Compound & Space group & Functional & D$_{calc}$ [g/cm3] & Average nearest-neighbor distance [Å] & Cell length a [Å] & Unit-cell edge length c [Å] & avg. NN distance at the Pt site (11 neighbors) [Å] \\
\hline
ZrPtIn & P63/mmc & r²SCAN & 11.45 & 2.820 & 4.761 & 5.927 & 2.992 \\